Computed values

| Crystal | Theory | Shortest bond from adsorbate Ti to surface N [Å] | Shortest bond from adsorbate Ti to surface Ti [Å] | Shortest bond from adsorbate F to surface Ti [Å] | Shortest bond from adsorbate H to surface Ti [Å] | Shortest bond from adsorbate N to surface Ti [Å] | Ti-F bond length within the adsorbate [Å] |
|---|---|---|---|---|---|---|---|
| TiH(NH)F/TiN(100) with mixed N/Ti termination | rev-vdW-DF2 | 1.93 | 2.83 | 2.29 | 1.94 | 2.16 | 1.92 |